Crystal	Symmetry	Case	Functional	Remark	Result	experimental value
K2Y4Cu4Se9	#12	neutral Cu_i defect, 38-atom supercell, elemental reference states	r2SCAN+SOC	doubtful: it includes the strain energy of another functional's geometry	formation energy 1.61 eV	-
(110)-oriented Zr5Rh4Cu surface	#123	7.0 Å thin film	DFT-PBEsol	-	surface energy 1.69 J/m²	-
Sc3CuO	Cmcm	-	MACE-MPA-0 (machine-learned potential)	-	formation energy -1.37 eV per atom	-
Y2Hf2Ir3	#166	-	DFT-PBEsol	-	lowest optical phonon at the zone centre (negative if imaginary) 82.85 cm⁻¹	-
(100)-oriented Ba2SnBi2 surface	#127	21.0 Å thin film	r2SCAN+SOC	-	work function 2.83 eV	-
Zr5NbCN5	#123	neutral Nb_Zr defect (next to 1 C and 5 N), 48 atoms/cell	DFT-r2SCAN	-	mean outward shift of the defect site's first shell of neighbours -0.013 Å; largest shift of a host atom 0.031 Å	-
(110)-oriented lanthanum antimonide surface	#123	11.7 Å thin film	MGGAC	doubtful	work function 3.46 eV	-
(110)-oriented Ti3Te4 surface	#12	10.7 Å thin film	DFT-r2SCAN	-	work function 4.53 eV	-
(101)-oriented cobalt digermanide surface	#140	7.5 Å thin film	DFT-r2SCAN	-	surface energy 0.97 J/m²	-
(010)-oriented BaAuSbSe3 surface	#11	4.1 Å thin film	DFT-HSE06	doubtful: it includes the strain energy of another functional's geometry	surface energy 0.19 J/m²	-
Zr2Co2Sn	P4/mbm	(100) surface, 10.6 Å film	r2SCAN+rVV10	-	density of states within about 0.2 eV of the Fermi level 0.669 states/eV per atom	-
(010)-oriented barium stannate surface	#15	10.4 Å thin film	DFT-HSE06	-	ionization potential 5.05 eV	BaSnO3 (Pm-3m): ionisation energy = 7.01 eV